First-principles data

tetragonal Sc2Ni2Zn (space group P4/mbm) by DFT-r2SCAN => ρλ product along the least favorable axis 12.0 ×10⁻¹⁶ Ω m²
tetragonal Ba2SrAg3Bi4 (space group P-4m2) by r²SCAN+rVV10 => ρλ product along the least favorable axis 649 ×10⁻¹⁶ Ω m²